First-principles data

Within PBE+D4, a (010) slab of S phase (Al₂CuMg) (thickness t = 4.6 Å) is found to have a work function Φ of 3.8 eV.
Within DFT-PBEsol, a (110) slab of L21 Fe₂MnSi (thickness t = 7.8 Å) (remark: doubtful) is found to have a work function Φ of 4.9 eV.